LaSb₃F₁₂ in R3m was studied in r²SCAN+D3, where its crystallographic density D_x equals 5.16 g/cm³ and its energy relative to competing phases equals 56 meV atom⁻¹.
Within r²SCAN, ZnFeLiP₂ in Pccm is found to have a volume of 17.7 Å3/atom.
Within r²SCAN+U, Nb₃Fe₄RbO₁₂ in P1 is found to have a volume of 13.1 Å3/atom.
NiMnO₅P in C2/c was studied in r²SCAN+U, where its volume equals 10.9 Å3/atom.